First-principles data

formula; symmetry; system; functional; remark; mean electron effective mass [electron masses]; experiment
Rb2O4ICl; C2/m; -; r2SCAN; -; 1.01; -
cubic ZrAuGa; F4̄3m; -; MS0; -; 0.46; -
tetragonal RbNa₂ReO₄; I4̄; -; PBEsol; doubtful; 3.06; -
monoclinic CaMgCu₄Si₂Se₆Te₂; Cm; -; r2SCAN; -; 0.19; -
tetragonal ScZrTaO₆; P4₂nm; -; LDA; -; 1.34; -
tetragonal Cs₅AuO₂Te; P4/mmm; -; rMS-RPBEl; doubtful; 1.07; -
Bi2Te3; Pnma; -; r2SCAN+rVV10; doubtful; 0.22; Bi2Te3 (tetradymite, R-3m): electron mass 0.58 m_e (density-of-states)
trigonal RbKGeF₆; P3m1; -; PBEsol; -; 0.64; -
triclinic GaSe₂; P1̄; atomically thin sheet, 4-layer-thick film; HSE06+D3; -; 0.29; -
Pb5SSe2Te2; C2/m; -; optPBE-vdW; doubtful; 0.16; -
In7GaSe5S3; Pm; sheet, 1 layer; r2SCAN+D3(BJ); -; 0.22; -
cubic FrKScAgCl₆; F4̄3m; -; r2SCAN; doubtful; 3.27; -
monoclinic In₅GaP₆; C2; -; r2SCAN+D3(BJ); -; 0.09; -
tetragonal Na₄CdHgSn₂Se₈; P4̄2m; -; r2SCAN; -; 0.23; -
monoclinic Fr₃HBrF; C2/m; -; r2SCAN; -; 0.52; -
orthorhombic ordered PbSe₀.₈Te₀.₂; Immm; -; LDA; doubtful: the gap is so narrow that the bands may be inverted; 0.11; -
AcHO2; P21/m; -; HSEsol; -; 0.39; -
Fr3YLu2S6; C2/m; -; HISS; doubtful; 0.41; -
PbO; Pnma; sheet, 4 layers; LAK; -; 0.29; -
monoclinic Pt₂SSe₂Te; P2₁; atomically thin sheet, 3-layer-thick film; rev-vdW-DF2; -; 0.75; -
monoclinic SnWMoS₆; Cm; -; mBEEF; -; 1.08; -
monoclinic K₂CdGeSe₂S₂; C2; -; SCAN; -; 0.56; -
tetragonal Rb₂ZrBrCl₅; I4mm; -; LDA; doubtful; 1.16; -
rhombohedral Nb₂Mo₂O₁₁; R3̄m; atomically thin sheet, 1 ML; r2SCAN+D3(BJ); -; 0.60; -